r2SCAN meta-GGA run on Sc3Cu2Zn intermetallic (#123), -1% uniaxial strain parallel to [110] finished: mean transverse strain = 0.275 %